Calculated properties

BiGa₂Se₄ in P4/nnc, tetragonal | r²SCAN+rVV10 | 4p-projected electron count per Ga site in the occupied bands: 1.7 | 4p-projected electron count per Se site in the occupied bands: 4.5 | selenium 4p band centre (filled states only, valence band top at zero): -2.20 eV
Ba₄SbAs₂ in I4̄2d, tetragonal | r²SCAN+rVV10 | 4s-projected electron count per As site in the occupied bands: 1.8 | normalized first moment of the occupied As 4s projected density of states about EF: -8.77 eV | 4p-projected electron count per As site in the occupied bands: 4.8 | normalized first moment of the occupied As 4p projected density of states about EF: -0.73 eV